Relaxed structures from a DFT study of O3 adsorbed on β-Si3N4(10-10) with 4.5 NH2 and 4.5 NH per nm²

They can include metastable forms and reference structures, such as a clean host or a free molecule. Learned potentials proposed many of the starting structures, and made any amorphous part.

A slab (H30N54O3Si36), relaxed in r2SCAN+rVV10 with the first 48 atoms held:
123
Lattice="11.5584 0 0 -1.5723 11.451 0 0 0 26" pbc="T T F"
H 10.957 0.417 5
H 8.768 2.325 5
H 6.58 4.234 5
H 4.391 6.143 5
H 2.203 8.051 5
H 0.014 9.96 5
H 4.838 0.961 6.159
H 2.649 2.869 6.159
H 0.461 4.778 6.159
H 9.831 6.686 6.159
H 7.642 8.595 6.159
H 5.454 10.504 6.159
Si 10.872 0.317 6.477
Si 8.683 2.225 6.477
Si 6.495 4.134 6.477
Si 4.306 6.042 6.477
Si 2.118 7.951 6.477
Si -0.071 9.859 6.477
N 5.232 0.477 6.955
N 9.247 0.663 6.975
N 3.044 2.386 6.955
N 7.058 2.571 6.975
N 0.855 4.294 6.955
N 4.87 4.48 6.975
N 10.225 6.203 6.955
N 2.681 6.388 6.975
N 8.037 8.111 6.955
N 0.493 8.297 6.975
N 5.848 10.02 6.955
N 9.863 10.205 6.975
N 0.355 1.511 7.179
N 9.725 3.42 7.179
N 7.536 5.328 7.179
N 5.348 7.237 7.179
N 3.159 9.145 7.179
N 0.971 11.054 7.179
Si 1.998 1.187 7.629
Si -0.191 3.095 7.629
Si 9.18 5.003 7.629
Si 6.991 6.912 7.629
Si 4.803 8.82 7.629
Si 2.614 10.729 7.629
Si 6.138 1.516 7.997
Si 3.95 3.425 7.997
Si 1.761 5.333 7.997
Si -0.427 7.242 7.997
Si 8.943 9.15 7.997
Si 6.754 11.059 7.997
N 7.252 0.598 8.946
N 5.065 2.508 8.946
N 2.876 4.417 8.946
N 0.687 6.325 8.945
N 10.056 8.234 8.945
N 7.868 10.141 8.945
N 2.118 1.271 9.353
N -0.065 3.182 9.358
N 9.304 5.09 9.358
N 7.115 7 9.357
N 4.927 8.91 9.356
N 2.737 10.815 9.352
Si 3.24 0.35 10.302
Si 1.058 2.264 10.31
Si 10.429 4.175 10.312
Si 8.239 6.084 10.311
Si 6.049 7.992 10.309
Si 3.855 9.896 10.307
Si 7.392 0.752 10.668
Si 5.201 2.653 10.67
Si 3.011 4.56 10.671
Si 0.823 6.472 10.669
Si 10.192 8.384 10.67
Si 8.007 10.294 10.668
N 9.026 0.421 11.135
N 6.838 2.326 11.139
N 4.648 4.23 11.141
N 2.459 6.138 11.142
N 0.268 8.048 11.139
N 9.64 9.961 11.144
N 4.169 1.423 11.272
N 1.977 3.338 11.291
N -0.218 5.256 11.29
N 9.145 7.171 11.287
N 6.953 9.084 11.281
N 4.778 10.979 11.282
N 0.174 1.238 11.387
N 9.547 3.149 11.396
N 7.358 5.056 11.394
N 5.168 6.963 11.388
N 2.974 8.868 11.379
N 0.786 10.774 11.374
Si 10.104 1.567 11.861
Si 7.914 3.476 11.863
Si 5.723 5.384 11.861
Si 3.534 7.295 11.861
Si 1.345 9.202 11.86
Si -0.837 11.112 11.866
H 4.237 1.159 12.246
H 2.195 2.995 12.217
H 0.004 4.912 12.213
H 9.338 6.85 12.225
H 7.068 8.825 12.25
H 4.834 10.763 12.269
N 10.042 1.281 13.562
N 7.845 3.188 13.563
N 5.657 5.106 13.563
N 3.477 7.033 13.566
N 1.286 8.917 13.559
N -0.866 10.854 13.567
H 2.57 7.295 13.944
H 0.365 9.115 13.938
H 9.129 1.49 13.952
H 6.93 3.401 13.951
H 4.744 5.326 13.951
O 3.614 11.043 14.027
H 9.806 11.107 13.989
H 10.743 1.775 14.101
H 8.545 3.677 14.109
H 6.358 5.6 14.101
H 4.184 7.545 14.082
H 1.96 9.489 14.062
H -0.108 11.31 14.064
O 3.629 1.117 14.268
O 4.806 0.691 14.595

A slab (H30N54O3Si36), relaxed in r2SCAN+rVV10 with the first 48 atoms held:
123
Lattice="11.5584 0 0 -1.5723 11.451 0 0 0 26" pbc="T T F"
H 10.957 0.417 5
H 8.768 2.325 5
H 6.58 4.234 5
H 4.391 6.143 5
H 2.203 8.051 5
H 0.014 9.96 5
H 4.838 0.961 6.159
H 2.649 2.869 6.159
H 0.461 4.778 6.159
H 9.831 6.686 6.159
H 7.642 8.595 6.159
H 5.454 10.504 6.159
Si 10.872 0.317 6.477
Si 8.683 2.225 6.477
Si 6.495 4.134 6.477
Si 4.306 6.042 6.477
Si 2.118 7.951 6.477
Si -0.071 9.859 6.477
N 5.232 0.477 6.955
N 9.247 0.663 6.975
N 3.044 2.386 6.955
N 7.058 2.571 6.975
N 0.855 4.294 6.955
N 4.87 4.48 6.975
N 10.225 6.203 6.955
N 2.681 6.388 6.975
N 8.037 8.111 6.955
N 0.493 8.297 6.975
N 5.848 10.02 6.955
N 9.863 10.205 6.975
N 0.355 1.511 7.179
N 9.725 3.42 7.179
N 7.536 5.328 7.179
N 5.348 7.237 7.179
N 3.159 9.145 7.179
N 0.971 11.054 7.179
Si 1.998 1.187 7.629
Si -0.191 3.095 7.629
Si 9.18 5.003 7.629
Si 6.991 6.912 7.629
Si 4.803 8.82 7.629
Si 2.614 10.729 7.629
Si 6.138 1.516 7.997
Si 3.95 3.425 7.997
Si 1.761 5.333 7.997
Si -0.427 7.242 7.997
Si 8.943 9.15 7.997
Si 6.754 11.059 7.997
N 7.252 0.595 8.943
N 5.068 2.512 8.946
N 2.879 4.419 8.949
N 0.686 6.323 8.945
N 10.057 8.233 8.947
N 7.869 10.139 8.946
N 2.118 1.278 9.357
N -0.067 3.187 9.358
N 9.301 5.094 9.358
N 7.109 6.999 9.356
N 4.922 8.914 9.352
N 2.73 10.815 9.351
Si 3.243 0.359 10.304
Si 1.058 2.274 10.313
Si 10.426 4.179 10.31
Si 8.233 6.083 10.312
Si 6.042 7.991 10.306
Si 3.851 9.897 10.304
Si 7.386 0.739 10.662
Si 5.204 2.666 10.672
Si 3.029 4.572 10.676
Si 0.829 6.478 10.668
Si 10.195 8.389 10.671
Si 8.009 10.288 10.669
N 9.023 0.414 11.131
N 6.841 2.313 11.138
N 2.461 6.146 11.142
N 0.271 8.053 11.137
N 9.645 9.968 11.148
N 4.667 4.243 11.155
N 4.176 1.43 11.277
N 1.985 3.347 11.287
N -0.215 5.26 11.281
N 9.146 7.174 11.277
N 6.957 9.077 11.277
N 4.772 10.975 11.278
N 0.168 1.255 11.4
N 9.545 3.157 11.401
N 7.362 5.055 11.399
N 5.154 6.973 11.377
N 2.967 8.876 11.376
N 0.788 10.787 11.382
Si 10.087 1.568 11.852
Si 7.899 3.477 11.852
Si 5.734 5.423 11.908
Si 3.531 7.306 11.863
Si 1.343 9.209 11.859
Si -0.837 11.125 11.872
H 4.372 1.074 12.206
H 2.154 3.04 12.234
H -0.107 5.007 12.252
H 9.133 7.007 12.274
H 6.94 8.91 12.274
H 4.764 10.838 12.284
N 9.983 1.232 13.543
N 7.697 3.261 13.549
N 5.753 5.39 13.613
N 3.484 7.057 13.563
N 1.284 8.926 13.559
N -0.859 10.869 13.576
H 9.063 1.041 13.914
H 7.354 2.365 13.871
H 0.362 9.107 13.943
H 6.292 4.62 13.992
H 2.593 7.33 13.966
H 9.828 11.17 13.997
O 4.519 0.129 14.084
H 4.855 5.5 14.063
H 4.233 7.505 14.078
H 1.955 9.481 14.081
H -0.082 11.293 14.071
O 6.708 0.351 14.165
H 10.487 1.834 14.18
H 8.41 3.609 14.174
O 5.542 0.709 14.631

A slab (H30N54O3Si36), relaxed in r2SCAN+rVV10 with the first 48 atoms held:
123
Lattice="11.5584 0 0 -1.5723 11.451 0 0 0 26" pbc="T T F"
H 10.957 0.417 5
H 8.768 2.325 5
H 6.58 4.234 5
H 4.391 6.143 5
H 2.203 8.051 5
H 0.014 9.96 5
H 4.838 0.961 6.159
H 2.649 2.869 6.159
H 0.461 4.778 6.159
H 9.831 6.686 6.159
H 7.642 8.595 6.159
H 5.454 10.504 6.159
Si 10.872 0.317 6.477
Si 8.683 2.225 6.477
Si 6.495 4.134 6.477
Si 4.306 6.042 6.477
Si 2.118 7.951 6.477
Si -0.071 9.859 6.477
N 5.232 0.477 6.955
N 9.247 0.663 6.975
N 3.044 2.386 6.955
N 7.058 2.571 6.975
N 0.855 4.294 6.955
N 4.87 4.48 6.975
N 10.225 6.203 6.955
N 2.681 6.388 6.975
N 8.037 8.111 6.955
N 0.493 8.297 6.975
N 5.848 10.02 6.955
N 9.863 10.205 6.975
N 0.355 1.511 7.179
N 9.725 3.42 7.179
N 7.536 5.328 7.179
N 5.348 7.237 7.179
N 3.159 9.145 7.179
N 0.971 11.054 7.179
Si 1.998 1.187 7.629
Si -0.191 3.095 7.629
Si 9.18 5.003 7.629
Si 6.991 6.912 7.629
Si 4.803 8.82 7.629
Si 2.614 10.729 7.629
Si 6.138 1.516 7.997
Si 3.95 3.425 7.997
Si 1.761 5.333 7.997
Si -0.427 7.242 7.997
Si 8.943 9.15 7.997
Si 6.754 11.059 7.997
N 7.254 0.604 8.944
N 5.07 2.512 8.948
N 2.873 4.415 8.945
N 0.685 6.324 8.947
N 10.056 8.234 8.948
N 7.865 10.137 8.944
N 2.121 1.273 9.356
N -0.067 3.18 9.357
N 9.301 5.085 9.357
N 7.116 7.001 9.354
N 4.926 8.906 9.353
N 2.74 10.818 9.354
Si 3.246 0.358 10.309
Si 1.054 2.264 10.311
Si 10.422 4.166 10.312
Si 8.233 6.076 10.307
Si 6.044 7.982 10.305
Si 3.85 9.889 10.302
Si 7.388 0.752 10.666
Si 5.204 2.649 10.678
Si 3.006 4.555 10.671
Si 0.816 6.465 10.672
Si 10.188 8.374 10.674
Si 8.002 10.278 10.665
N 9.018 0.4 11.126
N 4.64 4.225 11.141
N 2.45 6.131 11.144
N 0.262 8.042 11.149
N 9.634 9.953 11.148
N 6.844 2.319 11.166
N 4.175 1.421 11.283
N 1.967 3.338 11.29
N -0.232 5.254 11.285
N 9.134 7.165 11.288
N 6.944 9.074 11.288
N 4.79 10.957 11.284
N 0.165 1.237 11.39
N 9.544 3.13 11.389
N 7.339 5.047 11.367
N 5.156 6.956 11.373
N 2.967 8.858 11.366
N 0.784 10.774 11.374
Si 10.084 1.551 11.844
Si 7.921 3.5 11.895
Si 5.716 5.38 11.854
Si 3.528 7.287 11.854
Si 1.344 9.199 11.857
Si -0.842 11.11 11.86
H 4.403 1.059 12.202
H 2.179 3.003 12.219
H -0.089 4.968 12.243
H 9.309 6.847 12.232
H 7.112 8.77 12.237
H 5.086 10.556 12.166
N 9.946 1.217 13.526
N 7.949 3.482 13.606
N 5.67 5.125 13.555
N 3.482 7.03 13.559
N 1.309 8.934 13.56
N -0.864 10.848 13.566
O 3.581 11.317 13.847
H 9.098 0.8 13.892
H 2.573 7.274 13.942
H 8.514 2.761 14.025
H 4.775 5.38 13.961
H 0.402 9.144 13.963
H 9.811 11.121 13.981
H 7.051 3.572 14.06
H 6.413 5.576 14.074
H 4.181 7.562 14.068
H 2.017 9.457 14.064
H -0.112 11.307 14.066
H 10.447 1.75 14.22
O 5.734 11.206 14.186
O 6.214 0.45 14.285

A slab (H30N54O3Si36), relaxed in r2SCAN+rVV10 with the first 48 atoms held:
123
Lattice="11.5584 0 0 -1.5723 11.451 0 0 0 26" pbc="T T F"
H 10.957 0.417 5
H 8.768 2.325 5
H 6.58 4.234 5
H 4.391 6.143 5
H 2.203 8.051 5
H 0.014 9.96 5
H 4.838 0.961 6.159
H 2.649 2.869 6.159
H 0.461 4.778 6.159
H 9.831 6.686 6.159
H 7.642 8.595 6.159
H 5.454 10.504 6.159
Si 10.872 0.317 6.477
Si 8.683 2.225 6.477
Si 6.495 4.134 6.477
Si 4.306 6.042 6.477
Si 2.118 7.951 6.477
Si -0.071 9.859 6.477
N 5.232 0.477 6.955
N 9.247 0.663 6.975
N 3.044 2.386 6.955
N 7.058 2.571 6.975
N 0.855 4.294 6.955
N 4.87 4.48 6.975
N 10.225 6.203 6.955
N 2.681 6.388 6.975
N 8.037 8.111 6.955
N 0.493 8.297 6.975
N 5.848 10.02 6.955
N 9.863 10.205 6.975
N 0.355 1.511 7.179
N 9.725 3.42 7.179
N 7.536 5.328 7.179
N 5.348 7.237 7.179
N 3.159 9.145 7.179
N 0.971 11.054 7.179
Si 1.998 1.187 7.629
Si -0.191 3.095 7.629
Si 9.18 5.003 7.629
Si 6.991 6.912 7.629
Si 4.803 8.82 7.629
Si 2.614 10.729 7.629
Si 6.138 1.516 7.997
Si 3.95 3.425 7.997
Si 1.761 5.333 7.997
Si -0.427 7.242 7.997
Si 8.943 9.15 7.997
Si 6.754 11.059 7.997
N 7.253 0.602 8.945
N 5.066 2.509 8.944
N 2.874 4.417 8.945
N 0.686 6.326 8.945
N 10.056 8.234 8.945
N 7.865 10.139 8.945
N 2.122 1.27 9.356
N -0.065 3.178 9.358
N 9.306 5.086 9.358
N 7.118 6.997 9.357
N 4.927 8.902 9.355
N 2.742 10.814 9.354
Si 3.244 0.351 10.308
Si 1.056 2.259 10.311
Si 10.426 4.167 10.313
Si 8.237 6.075 10.311
Si 6.048 7.982 10.308
Si 3.851 9.886 10.304
Si 7.387 0.743 10.668
Si 5.193 2.643 10.671
Si 3.004 4.552 10.671
Si 0.815 6.464 10.671
Si 10.186 8.374 10.671
Si 8.001 10.283 10.669
N 9.019 0.407 11.137
N 6.829 2.312 11.146
N 4.639 4.221 11.142
N 2.45 6.128 11.144
N 0.26 8.04 11.143
N 9.634 9.952 11.143
N 4.163 1.421 11.285
N 1.963 3.338 11.296
N -0.228 5.25 11.295
N 9.138 7.163 11.291
N 6.946 9.075 11.288
N 4.787 10.954 11.288
N 0.169 1.229 11.386
N 9.544 3.135 11.392
N 7.35 5.04 11.38
N 5.162 6.951 11.379
N 2.968 8.853 11.367
N 0.786 10.767 11.375
Si 10.095 1.554 11.86
Si 7.911 3.466 11.866
Si 5.72 5.373 11.855
Si 3.529 7.283 11.854
Si 1.343 9.192 11.856
Si -0.841 11.102 11.86
H 4.401 1.052 12.198
H 2.248 2.946 12.184
H 0.054 4.864 12.185
H 9.382 6.805 12.204
H 7.128 8.766 12.233
H 5.086 10.552 12.169
N 10.031 1.242 13.553
N 7.855 3.198 13.564
N 5.663 5.108 13.56
N 3.48 7.022 13.56
N 1.299 8.918 13.558
N -0.876 10.833 13.564
O 3.508 11.288 13.835
H 9.095 1.28 13.942
H 4.758 5.362 13.947
H 2.567 7.261 13.938
H 6.962 3.445 13.978
H 0.389 9.134 13.953
H 9.791 11.107 13.966
H 10.65 1.8 14.129
H 8.604 3.611 14.103
H 6.378 5.601 14.081
H 4.171 7.563 14.07
H 2.003 9.443 14.067
H -0.131 11.294 14.072
O 5.648 11.222 14.236
O 6.121 0.43 14.311

A slab (H30N54O3Si36), relaxed in r2SCAN+rVV10 with the first 48 atoms held:
123
Lattice="11.5584 0 0 -1.5723 11.451 0 0 0 26" pbc="T T F"
H 10.957 0.417 5
H 8.768 2.325 5
H 6.58 4.234 5
H 4.391 6.143 5
H 2.203 8.051 5
H 0.014 9.96 5
H 4.838 0.961 6.159
H 2.649 2.869 6.159
H 0.461 4.778 6.159
H 9.831 6.686 6.159
H 7.642 8.595 6.159
H 5.454 10.504 6.159
Si 10.872 0.317 6.477
Si 8.683 2.225 6.477
Si 6.495 4.134 6.477
Si 4.306 6.042 6.477
Si 2.118 7.951 6.477
Si -0.071 9.859 6.477
N 5.232 0.477 6.955
N 9.247 0.663 6.975
N 3.044 2.386 6.955
N 7.058 2.571 6.975
N 0.855 4.294 6.955
N 4.87 4.48 6.975
N 10.225 6.203 6.955
N 2.681 6.388 6.975
N 8.037 8.111 6.955
N 0.493 8.297 6.975
N 5.848 10.02 6.955
N 9.863 10.205 6.975
N 0.355 1.511 7.179
N 9.725 3.42 7.179
N 7.536 5.328 7.179
N 5.348 7.237 7.179
N 3.159 9.145 7.179
N 0.971 11.054 7.179
Si 1.998 1.187 7.629
Si -0.191 3.095 7.629
Si 9.18 5.003 7.629
Si 6.991 6.912 7.629
Si 4.803 8.82 7.629
Si 2.614 10.729 7.629
Si 6.138 1.516 7.997
Si 3.95 3.425 7.997
Si 1.761 5.333 7.997
Si -0.427 7.242 7.997
Si 8.943 9.15 7.997
Si 6.754 11.059 7.997
N 7.253 0.599 8.946
N 5.067 2.515 8.939
N 0.683 6.319 8.947
N 10.053 8.234 8.948
N 2.869 4.411 8.951
N 7.872 10.144 8.952
N 2.135 1.29 9.354
N -0.076 3.177 9.35
N 9.294 5.081 9.356
N 7.11 6.991 9.358
N 4.927 8.9 9.359
N 2.754 10.825 9.355
Si 3.246 0.36 10.298
Si 1.042 2.259 10.298
Si 10.405 4.151 10.307
Si 8.219 6.06 10.309
Si 6.038 7.973 10.312
Si 3.852 9.883 10.307
Si 7.383 0.726 10.672
Si 5.181 2.635 10.664
Si 2.989 4.538 10.678
Si 0.799 6.432 10.676
Si 10.165 8.339 10.675
Si 7.981 10.268 10.685
N 6.809 2.296 11.137
N 4.621 4.202 11.146
N 0.237 8.002 11.144
N 9.008 0.39 11.162
N 2.432 6.11 11.166
N 9.617 9.913 11.187
N 0.136 1.205 11.323
N 4.186 1.384 11.333
N 1.962 3.311 11.286
N -0.25 5.225 11.299
N 9.115 7.138 11.307
N 6.936 9.053 11.307
N 0.758 10.739 11.299
N 4.753 10.964 11.31
N 9.508 3.115 11.36
N 7.325 5.024 11.371
N 5.139 6.935 11.371
N 2.942 8.85 11.361
H 4.816 0.752 11.838
Si 7.887 3.448 11.848
Si 1.305 9.177 11.824
Si -0.849 11.111 11.762
Si 10.088 1.564 11.883
Si 5.699 5.36 11.852
Si 3.511 7.28 11.857
H 9.468 6.694 12.146
H 5.13 10.51 12.133
H -0.004 4.853 12.206
H 7.282 8.618 12.153
H 2.001 3.068 12.266
H 3.755 1.829 13.229
N 7.838 3.18 13.546
N 1.188 8.932 13.527
O -0.914 10.972 13.455
N 10.128 1.51 13.586
N 5.626 5.102 13.56
N 3.468 7.068 13.572
O 1.376 0.639 13.929
H 4.732 5.403 13.942
H 2.576 7.389 13.947
H 0.236 8.871 13.865
H 10.751 0.87 14.05
H 6.938 3.383 13.965
H 9.239 1.598 14.055
H 8.575 3.618 14.084
H 6.362 5.559 14.084
H 4.199 7.579 14.054
H 1.64 9.657 14.074
N 3.606 1.523 14.203
O 3.078 0.369 14.332
H 3.367 2.207 14.918

A slab (H30N54O3Si36), relaxed in r2SCAN+rVV10 with the first 48 atoms held:
123
Lattice="11.5584 0 0 -1.5723 11.451 0 0 0 26" pbc="T T F"
H 10.957 0.417 5
H 8.768 2.325 5
H 6.58 4.234 5
H 4.391 6.143 5
H 2.203 8.051 5
H 0.014 9.96 5
H 4.838 0.961 6.159
H 2.649 2.869 6.159
H 0.461 4.778 6.159
H 9.831 6.686 6.159
H 7.642 8.595 6.159
H 5.454 10.504 6.159
Si 10.872 0.317 6.477
Si 8.683 2.225 6.477
Si 6.495 4.134 6.477
Si 4.306 6.042 6.477
Si 2.118 7.951 6.477
Si -0.071 9.859 6.477
N 5.232 0.477 6.955
N 9.247 0.663 6.975
N 3.044 2.386 6.955
N 7.058 2.571 6.975
N 0.855 4.294 6.955
N 4.87 4.48 6.975
N 10.225 6.203 6.955
N 2.681 6.388 6.975
N 8.037 8.111 6.955
N 0.493 8.297 6.975
N 5.848 10.02 6.955
N 9.863 10.205 6.975
N 0.355 1.511 7.179
N 9.725 3.42 7.179
N 7.536 5.328 7.179
N 5.348 7.237 7.179
N 3.159 9.145 7.179
N 0.971 11.054 7.179
Si 1.998 1.187 7.629
Si -0.191 3.095 7.629
Si 9.18 5.003 7.629
Si 6.991 6.912 7.629
Si 4.803 8.82 7.629
Si 2.614 10.729 7.629
Si 6.138 1.516 7.997
Si 3.95 3.425 7.997
Si 1.761 5.333 7.997
Si -0.427 7.242 7.997
Si 8.943 9.15 7.997
Si 6.754 11.059 7.997
N 7.254 0.597 8.947
N 5.066 2.507 8.947
N 2.876 4.416 8.947
N 0.687 6.324 8.946
N 10.057 8.233 8.947
N 7.87 10.14 8.947
N 2.733 10.819 9.35
N 2.114 1.276 9.352
N -0.069 3.187 9.358
N 9.299 5.094 9.359
N 7.111 7.006 9.358
N 4.923 8.918 9.355
Si 3.237 0.353 10.301
Si 1.055 2.266 10.309
Si 10.425 4.178 10.312
Si 8.235 6.088 10.311
Si 6.043 7.996 10.308
Si 3.851 9.901 10.306
Si 7.393 0.757 10.668
Si 5.203 2.658 10.671
Si 3.018 4.568 10.67
Si 0.829 6.48 10.669
Si 10.199 8.393 10.67
Si 8.012 10.304 10.667
N 9.029 0.429 11.133
N 6.842 2.333 11.136
N 4.654 4.236 11.14
N 2.464 6.143 11.143
N 0.272 8.053 11.142
N 9.642 9.968 11.147
N 4.178 1.419 11.276
N 1.991 3.334 11.284
N -0.212 5.258 11.281
N 9.145 7.18 11.279
N 6.949 9.097 11.276
N 4.773 10.988 11.284
N 0.173 1.248 11.392
N 9.548 3.16 11.404
N 7.359 5.067 11.403
N 5.167 6.972 11.392
N 2.971 8.874 11.375
N 0.781 10.779 11.368
Si 10.103 1.575 11.867
Si 7.912 3.483 11.87
Si 5.723 5.392 11.869
Si 3.533 7.305 11.867
Si 1.346 9.212 11.867
Si -0.835 11.121 11.873
H 4.107 1.257 12.281
H 2.099 3.075 12.256
H -0.134 5.027 12.261
H 9.174 6.988 12.27
H 6.878 8.988 12.279
H 4.603 10.947 12.287
N 10.041 1.279 13.564
N 7.839 3.184 13.565
N 5.654 5.112 13.567
N 3.477 7.042 13.569
N 1.3 8.933 13.564
N -0.853 10.865 13.571
H 2.571 7.312 13.945
H 9.127 1.475 13.959
H 6.92 3.362 13.956
H 4.744 5.332 13.96
H 0.384 9.132 13.952
H 1.981 9.514 14.049
H 9.824 11.111 14.006
H 10.742 1.762 14.112
H 8.528 3.67 14.125
H 6.362 5.587 14.112
H 4.182 7.558 14.084
O 3.613 10.996 14.063
H -0.086 11.315 14.061
O 3.566 1.055 14.155
O 4.71 0.626 14.632

A slab (H30N54O3Si36), relaxed in r2SCAN+rVV10 with the first 48 atoms held:
123
Lattice="11.5584 0 0 -1.5723 11.451 0 0 0 26" pbc="T T F"
H 10.957 0.417 5
H 8.768 2.325 5
H 6.58 4.234 5
H 4.391 6.143 5
H 2.203 8.051 5
H 0.014 9.96 5
H 4.838 0.961 6.159
H 2.649 2.869 6.159
H 0.461 4.778 6.159
H 9.831 6.686 6.159
H 7.642 8.595 6.159
H 5.454 10.504 6.159
Si 10.872 0.317 6.477
Si 8.683 2.225 6.477
Si 6.495 4.134 6.477
Si 4.306 6.042 6.477
Si 2.118 7.951 6.477
Si -0.071 9.859 6.477
N 5.232 0.477 6.955
N 9.247 0.663 6.975
N 3.044 2.386 6.955
N 7.058 2.571 6.975
N 0.855 4.294 6.955
N 4.87 4.48 6.975
N 10.225 6.203 6.955
N 2.681 6.388 6.975
N 8.037 8.111 6.955
N 0.493 8.297 6.975
N 5.848 10.02 6.955
N 9.863 10.205 6.975
N 0.355 1.511 7.179
N 9.725 3.42 7.179
N 7.536 5.328 7.179
N 5.348 7.237 7.179
N 3.159 9.145 7.179
N 0.971 11.054 7.179
Si 1.998 1.187 7.629
Si -0.191 3.095 7.629
Si 9.18 5.003 7.629
Si 6.991 6.912 7.629
Si 4.803 8.82 7.629
Si 2.614 10.729 7.629
Si 6.138 1.516 7.997
Si 3.95 3.425 7.997
Si 1.761 5.333 7.997
Si -0.427 7.242 7.997
Si 8.943 9.15 7.997
Si 6.754 11.059 7.997
N 7.254 0.601 8.943
N 5.069 2.511 8.949
N 2.874 4.415 8.946
N 0.687 6.324 8.948
N 10.059 8.234 8.949
N 7.868 10.134 8.944
N 2.12 1.28 9.359
N -0.07 3.186 9.358
N 9.296 5.09 9.358
N 7.112 7.01 9.356
N 4.918 8.909 9.351
N 2.732 10.818 9.352
Si 3.246 0.362 10.309
Si 1.053 2.269 10.313
Si 10.42 4.171 10.314
Si 8.231 6.084 10.309
Si 6.039 7.991 10.304
Si 3.849 9.896 10.3
Si 7.396 0.763 10.663
Si 5.218 2.66 10.677
Si 3.018 4.567 10.669
Si 0.825 6.478 10.672
Si 10.198 8.39 10.673
Si 8.011 10.295 10.661
N 9.029 0.416 11.113
N 4.651 4.237 11.138
N 2.46 6.142 11.142
N 9.643 9.969 11.145
N 6.857 2.334 11.157
N 0.271 8.054 11.151
N 4.194 1.419 11.284
N 1.984 3.341 11.282
N -0.223 5.261 11.28
N 9.141 7.178 11.28
N 6.946 9.091 11.278
N 4.792 10.97 11.269
N 0.168 1.255 11.405
N 9.549 3.147 11.405
N 7.345 5.066 11.383
N 5.159 6.972 11.383
N 2.97 8.873 11.374
N 0.786 10.788 11.382
Si 10.083 1.562 11.855
Si 7.924 3.513 11.906
Si 5.719 5.395 11.864
Si 3.53 7.302 11.863
Si 1.348 9.214 11.869
Si -0.838 11.125 11.872
H 4.356 1.105 12.238
H 2.067 3.106 12.261
H -0.22 5.084 12.275
H 9.16 6.984 12.271
H 6.87 8.988 12.281
H 4.861 10.764 12.264
N 9.918 1.203 13.527
N 7.937 3.487 13.616
N 5.661 5.136 13.561
N 3.477 7.039 13.566
N 1.315 8.951 13.569
N -0.864 10.861 13.575
H 9.049 0.799 13.863
H 2.57 7.296 13.946
H 8.47 2.741 14.032
H 4.764 5.38 13.966
H 0.406 9.142 13.974
H 9.814 11.135 13.996
O 3.409 11.423 13.952
H 7.031 3.577 14.055
H 6.402 5.576 14.092
H 4.178 7.563 14.078
H 2.011 9.501 14.065
H -0.103 11.299 14.079
O 5.613 11.31 14.088
H 10.395 1.736 14.239
O 6.087 0.517 14.394

A slab (H30N54Si36), relaxed in r2SCAN+rVV10 with the first 48 atoms held:
120
Lattice="11.5584 0 0 -1.5723 11.451 0 0 0 26" pbc="T T F"
H 10.957 0.417 5
H 8.768 2.325 5
H 6.58 4.234 5
H 4.391 6.143 5
H 2.203 8.051 5
H 0.014 9.96 5
H 4.838 0.961 6.159
H 2.649 2.869 6.159
H 0.461 4.778 6.159
H 9.831 6.686 6.159
H 7.642 8.595 6.159
H 5.454 10.504 6.159
Si 10.872 0.317 6.477
Si 8.683 2.225 6.477
Si 6.495 4.134 6.477
Si 4.306 6.042 6.477
Si 2.118 7.951 6.477
Si -0.071 9.859 6.477
N 5.232 0.477 6.955
N 9.247 0.663 6.975
N 3.044 2.386 6.955
N 7.058 2.571 6.975
N 0.855 4.294 6.955
N 4.87 4.48 6.975
N 10.225 6.203 6.955
N 2.681 6.388 6.975
N 8.037 8.111 6.955
N 0.493 8.297 6.975
N 5.848 10.02 6.955
N 9.863 10.205 6.975
N 0.355 1.511 7.179
N 9.725 3.42 7.179
N 7.536 5.328 7.179
N 5.348 7.237 7.179
N 3.159 9.145 7.179
N 0.971 11.054 7.179
Si 1.998 1.187 7.629
Si -0.191 3.095 7.629
Si 9.18 5.003 7.629
Si 6.991 6.912 7.629
Si 4.803 8.82 7.629
Si 2.614 10.729 7.629
Si 6.138 1.516 7.997
Si 3.95 3.425 7.997
Si 1.761 5.333 7.997
Si -0.427 7.242 7.997
Si 8.943 9.15 7.997
Si 6.754 11.059 7.997
N 7.25 0.599 8.944
N 5.062 2.508 8.944
N 2.873 4.417 8.944
N 0.685 6.325 8.944
N 10.055 8.233 8.944
N 7.866 10.142 8.944
N 2.126 1.267 9.359
N -0.063 3.175 9.359
N 9.307 5.084 9.359
N 7.119 6.993 9.359
N 4.93 8.901 9.359
N 2.742 10.81 9.359
Si 3.241 0.343 10.31
Si 1.052 2.252 10.31
Si 10.422 4.16 10.31
Si 8.234 6.069 10.31
Si 6.045 7.977 10.31
Si 3.857 9.886 10.31
Si 7.369 0.724 10.671
Si 5.181 2.633 10.671
Si 2.992 4.541 10.67
Si 0.804 6.45 10.67
Si 10.174 8.358 10.67
Si 7.985 10.267 10.67
N 9.002 0.39 11.144
N 6.814 2.299 11.145
N 4.626 4.207 11.145
N 2.437 6.116 11.145
N 0.248 8.024 11.144
N 9.618 9.933 11.144
N 4.143 1.418 11.308
N 1.954 3.326 11.308
N -0.234 5.234 11.308
N 9.136 7.143 11.308
N 6.947 9.052 11.308
N 4.759 10.96 11.308
N 0.159 1.21 11.37
N 9.528 3.118 11.37
N 7.34 5.027 11.369
N 5.151 6.935 11.369
N 2.963 8.844 11.37
N 0.775 10.752 11.37
Si 10.087 1.543 11.845
Si 7.898 3.451 11.845
Si 5.71 5.36 11.845
Si 3.522 7.268 11.845
Si 1.333 9.177 11.845
Si -0.855 11.085 11.845
H 4.529 0.957 12.123
H 2.342 2.866 12.122
H 0.153 4.774 12.122
H 9.522 6.683 12.123
H 7.332 8.593 12.124
H 5.145 10.501 12.123
N 10.035 1.281 13.554
N 7.847 3.19 13.554
N 5.659 5.1 13.554
N 3.47 7.007 13.554
N 1.28 8.915 13.554
N -0.907 10.822 13.554
H 9.126 1.525 13.938
H 6.937 3.429 13.938
H 4.75 5.342 13.939
H 2.56 7.246 13.937
H 0.37 9.155 13.936
H 9.741 11.06 13.939
H 10.742 1.791 14.071
H 8.552 3.703 14.071
H 6.366 5.61 14.07
H 4.173 7.523 14.071
H 1.984 9.428 14.072
H -0.203 11.334 14.072
